[r²SCAN with HSE06 band edges] SnGeO4 [Cmmm], Cl on O's site, site 4i at 0 0.32 0, in the growth that favours it most (remark: further charges may be stable): formation energy E_f of the defect with charge +1 for a Fermi level at the top of the valence band = -0.17 eV
[r²SCAN with HSE06 band edges] Mg₂NbN₃ [C2/c], Ti_Nb defect, in the growth that favours it most (remark: further charges may be stable): formation energy E_f of the defect with charge 0 for a Fermi level at the top of the valence band = 1.66 eV, formation energy E_f of the defect with charge -1 for a Fermi level at the top of the valence band = 1.77 eV
[r²SCAN with HSE06 band edges] Al17O21N3 [P1], C on O's site, site 1a at 0.15 0.9 0.17, in the growth that favours it most (remark: further charges may be stable): formation energy E_f of the defect with charge +2 for a Fermi level at the top of the valence band = 1.74 eV
[r²SCAN with HSE06 band edges] Ba3(BO3)As [P63/mmc], As on O's site, in the growth that favours it most: formation energy E_f of the defect with charge +2 for a Fermi level at the top of the valence band = 1.32 eV
[r²SCAN with HSE06 band edges] Rb2TbYO4 [P-3m1], V on Y's site, in the growth that favours it most: formation energy E_f of the defect with charge +2 for a Fermi level at the top of the valence band = -2.60 eV, formation energy E_f of the defect with charge +1 for a Fermi level at the top of the valence band = -0.36 eV, formation energy E_f of the defect with charge 0 for a Fermi level at the top of the valence band = 2.46 eV, formation energy E_f of the defect with charge -1 for a Fermi level at the top of the valence band = 6.37 eV
[r²SCAN+rVV10 with HSE06 band edges] α-germanium selenide [Pnma], V_Ge defect, in the growth that favours it most: formation energy E_f of the defect with charge +2 for a Fermi level at the top of the valence band = 1.77 eV, formation energy E_f of the defect with charge +1 for a Fermi level at the top of the valence band = 2.18 eV, formation energy E_f of the defect with charge -1 for a Fermi level at the top of the valence band = 1.64 eV, formation energy E_f of the defect with charge -2 for a Fermi level at the top of the valence band = 1.81 eV
[r²SCAN with HSE06 band edges] alpha-magnesium sulfate, vanadium replacing Mg, in the growth that favours it most: formation energy E_f of the defect with charge +3 for a Fermi level at the top of the valence band = -3.00 eV, formation energy E_f of the defect with charge +2 for a Fermi level at the top of the valence band = -3.50 eV, formation energy E_f of the defect with charge +1 for a Fermi level at the top of the valence band = -2.42 eV, formation energy E_f of the defect with charge 0 for a Fermi level at the top of the valence band = 0.85 eV, formation energy E_f of the defect with charge -1 for a Fermi level at the top of the valence band = 8.65 eV
[r²SCAN with HSE06 band edges] CsSm(CO₃)₂ [C2/c], Tm_Sm defect, in the growth that favours it most: formation energy E_f of the defect with charge 0 for a Fermi level at the top of the valence band = 0.18 eV
[r²SCAN with HSE06 band edges] cubic perovskite strontium titanate, Nb_Ti defect, in the growth that favours it most (remark: further charges may be stable; The perfect crystal gains by a distortion that a defect or a carrier set off in another calculation, so it is probably unstable at 0 K, and these numbers are for the undistorted form): formation energy E_f of the defect with charge +1 for a Fermi level at the top of the valence band = -3.18 eV, formation energy E_f of the defect with charge 0 for a Fermi level at the top of the valence band = 0.15 eV
[r²SCAN with HSE06 band edges] Li3SbO4 [P2/c], Si on Sb's site, in the growth that favours it most: formation energy E_f of the defect with charge +2 for a Fermi level at the top of the valence band = 1.33 eV, formation energy E_f of the defect with charge +1 for a Fermi level at the top of the valence band = 0.95 eV
[r²SCAN+rVV10 with HSE06 band edges] Ba₄TiSb₄ [P4₂/nmc], Nb_Ti defect, in the growth that favours it most (remark: further charges may be stable): formation energy E_f of the defect with charge -1 for a Fermi level at the top of the valence band = 2.37 eV
[r²SCAN with HSE06 band edges] barium pentatitanate [P2₁/c], Nd_Ba defect, in the growth that favours it most (remark: further charges may be stable): formation energy E_f of the defect with charge +1 for a Fermi level at the top of the valence band = -3.02 eV
[r²SCAN with HSE06 band edges] silver hexafluorotitanate [P4₂/mnm], Nb_Ti defect, in the growth that favours it most (remark: further charges may be stable): formation energy E_f of the defect with charge +1 for a Fermi level at the top of the valence band = -1.07 eV, formation energy E_f of the defect with charge 0 for a Fermi level at the top of the valence band = 1.94 eV
[r²SCAN with HSE06 band edges] Ag₂BeSiS₄ [I4̄], Mn_Be defect, in the growth that favours it most (remark: further charges may be stable): formation energy E_f of the defect with charge 0 for a Fermi level at the top of the valence band = 0.12 eV
[r²SCAN with HSE06 band edges] In2AlN3 [Cmc21], In on Al's site, in equilibrium with the phases into which the crystal would decompose: formation energy E_f of the defect with charge 0 for a Fermi level at the top of the valence band = 0.41 eV
[r²SCAN with HSE06 band edges] Mg₂InSbN₄ [Pmn2₁], In_Mg defect, in equilibrium with the phases into which the crystal would decompose (remark: further charges may be stable): formation energy E_f of the defect with charge 0 for a Fermi level at the top of the valence band = 0.68 eV
[r²SCAN with HSE06 band edges] ordered ZnSe₀.₇₅S₀.₂₅ [P4̄3m], Mn_Zn defect, in the growth that favours it most: formation energy E_f of the defect with charge +2 for a Fermi level at the top of the valence band = 0.67 eV, formation energy E_f of the defect with charge +1 for a Fermi level at the top of the valence band = 0.20 eV, formation energy E_f of the defect with charge 0 for a Fermi level at the top of the valence band = 0.18 eV
[r²SCAN with HSE06 band edges] alpha-magnesium orthosilicate, Si_Mg defect, site 4c at 0.22 0.25 0.49, in the growth that favours it most (remark: further charges may be stable): formation energy E_f of the defect with charge +1 for a Fermi level at the top of the valence band = -0.24 eV
[r²SCAN with HSE06 band edges] Gd2S3-type O3Y2, Mn incorporated on the Y sublattice, Wyckoff position 4c at (0.26, 0.25, 0.95), growth conditions giving the defect its lowest formation energy (remark: further charges may be stable): formation energy E_f of the defect with charge +4 for a Fermi level at the top of the valence band = -1.57 eV, formation energy E_f of the defect with charge +3 for a Fermi level at the top of the valence band = -1.80 eV, formation energy E_f of the defect with charge +2 for a Fermi level at the top of the valence band = -1.38 eV, formation energy E_f of the defect with charge 0 for a Fermi level at the top of the valence band = 1.68 eV
[r²SCAN with HSE06 band edges] Ba₆Sc₂Al₄O₁₅ [P2/c], Al_Sc defect, in the growth that favours it most: formation energy E_f of the defect with charge +1 for a Fermi level at the top of the valence band = -0.17 eV, formation energy E_f of the defect with charge 0 for a Fermi level at the top of the valence band = 0.95 eV
[r²SCAN with HSE06 band edges] CaGaO(BO3) [Ccc2], N on O's site, site 8d at 0.2 0.36 0.32, in the growth that favours it most: formation energy E_f of the defect with charge +2 for a Fermi level at the top of the valence band = -0.24 eV
[r²SCAN with HSE06 band edges] TiSnO4 [I41md], Sb on Sn's site, in the growth that favours it most: formation energy E_f of the defect with charge 0 for a Fermi level at the top of the valence band = 0.29 eV
[r²SCAN with HSE06 band edges] Mg₃BiN [Pm3̄m], Biᵢ defect, in the growth that favours it most (remark: further charges may be stable): formation energy E_f of the defect with charge 0 for a Fermi level at the top of the valence band = 6.70 eV, formation energy E_f of the defect with charge -1 for a Fermi level at the top of the valence band = 7.28 eV
[r²SCAN with HSE06 band edges] praseodymium borate [Pnma], Bᵢ defect, in the growth that favours it most (remark: further charges may be stable): formation energy E_f of the defect with charge +3 for a Fermi level at the top of the valence band = -7.23 eV, formation energy E_f of the defect with charge +2 for a Fermi level at the top of the valence band = -3.54 eV, formation energy E_f of the defect with charge +1 for a Fermi level at the top of the valence band = 0.14 eV
[r²SCAN with HSE06 band edges] BaHf(BO₃)₂ [R3̄c], Hf_Ba defect, in the growth that favours it most: formation energy E_f of the defect with charge +1 for a Fermi level at the top of the valence band = 0.31 eV
[r²SCAN with HSE06 band edges] ordered In₀.₇₅Al₀.₂₅N [Cm], Inᵢ defect, in equilibrium with the phases into which the crystal would decompose (remark: further charges may be stable): formation energy E_f of the defect with charge +3 for a Fermi level at the top of the valence band = -0.10 eV, formation energy E_f of the defect with charge +2 for a Fermi level at the top of the valence band = 1.21 eV, formation energy E_f of the defect with charge +1 for a Fermi level at the top of the valence band = 2.56 eV, formation energy E_f of the defect with charge 0 for a Fermi level at the top of the valence band = 3.96 eV
[r²SCAN with HSE06 band edges] bismuth metasilicate [Cmc2₁], Oᵢ defect, in the growth that favours it most (remark: further charges may be stable): formation energy E_f of the defect with charge +3 for a Fermi level at the top of the valence band = 0.72 eV
[r²SCAN with HSE06 band edges] double perovskite Ba₂YSbO₆, Y_Ba defect, in the growth that favours it most (remark: further charges may be stable): formation energy E_f of the defect with charge +1 for a Fermi level at the top of the valence band = -1.00 eV, formation energy E_f of the defect with charge -1 for a Fermi level at the top of the valence band = 7.46 eV, formation energy E_f of the defect with charge -2 for a Fermi level at the top of the valence band = 12.60 eV, formation energy E_f of the defect with charge -3 for a Fermi level at the top of the valence band = 16.50 eV
[r²SCAN with HSE06 band edges] tetragonal lanthanum oxyfluoride [P4/nmm], V_F defect, in the growth that favours it most (remark: further charges may be stable): formation energy E_f of the defect with charge 0 for a Fermi level at the top of the valence band = 0.36 eV
[r²SCAN with HSE06 band edges] HT-clinoenstatite magnesium metasilicate, Si_Mg defect, site 4e at 0 0.1 0.25, in the growth that favours it most (remark: further charges may be stable): formation energy E_f of the defect with charge +1 for a Fermi level at the top of the valence band = -0.58 eV
[r²SCAN+rVV10 with HSE06 band edges] Ba₂OSe [Pmn2₁], Oᵢ defect, in the growth that favours it most (remark: further charges may be stable): formation energy E_f of the defect with charge +2 for a Fermi level at the top of the valence band = 1.44 eV, formation energy E_f of the defect with charge 0 for a Fermi level at the top of the valence band = 1.01 eV, formation energy E_f of the defect with charge -1 for a Fermi level at the top of the valence band = 2.12 eV, formation energy E_f of the defect with charge -2 for a Fermi level at the top of the valence band = 3.60 eV
[r²SCAN with HSE06 band edges] CaTi2O5 [Pbam], interstitial Ca, in the growth that favours it most (remark: further charges may be stable): formation energy E_f of the defect with charge +1 for a Fermi level at the top of the valence band = -0.19 eV